[PET-OMat-S (machine-learned potential)] Cs2I6MnNi (P-3m1, no. 164), uniaxial strain ε = -1.2% along [1-100]: strain energy = 0.118 meV/atom, uniaxial stress (tension positive) = -0.142 GPa
[PET-MAD-S 1.6 (machine-learned potential)] Al5As7In2 (I-4m2, no. 119), (110) plane strained biaxially by +3%, remaining dimensions unchanged: strain energy = 18.64 meV/atom, direction-averaged in-plane stress σ_ip (positive for tension) = 3.873 GPa
[DFT-PBEsol] AlGaO3 (Pmn21, no. 31), (001)-plane biaxial strain: -1%: strain energy = 1.748 meV/atom, direction-averaged in-plane stress σ_ip (positive for tension) = -1.477 GPa
[Tersoff (force field)] CSi2 (P-3m1, no. 164), uniaxial strain ε = +1.5% along [11-20]: strain energy = 2.642 meV/atom, uniaxial stress (tension positive) = 4.400 GPa